| crystal | symmetry | functional | optical absorption per unit volume of a small spherical particle in water between 400 and 700 nm [μm²/μm³] | optical absorption per unit volume of a small spherical particle in water between 700 and 1350 nm [μm²/μm³] |
|---|---|---|---|---|
| TiPdCu4 | F-43m | r²SCAN | 11 | 5.2 |
| Zr2AsSe6 | C2/m | r2SCAN+rVV10 | 11 | 3.5 |
| Au1 La1 Sn1 | No. 194 | r²SCAN | 18 | 5.5 |
| Hf2 N2 Ni1 | No. 139 | r²SCAN | 19 | 12 |
| Au4 Ge3 Sr2 Zn1 | No. 115 | r²SCAN | 22 | 6.6 |
| ordered Ta$_{1.5}$Nb$_{1.5}$Sn | No. 25 | r²SCAN | 11 | 4.5 |
| C2 Ge2 Ta3 V1 | No. 156 | r²SCAN | 13 | 4.6 |
| As1 S2 Se1 Sn4 | No. 10 | r2SCAN+rVV10 | 8.6 | 3.0 |